Q: What does r2SCAN+rVV10 give for the (1-10) face of Si24Se47S (space group P1, triclinic)?
A: The surface formation energy is 0.12 J/m2.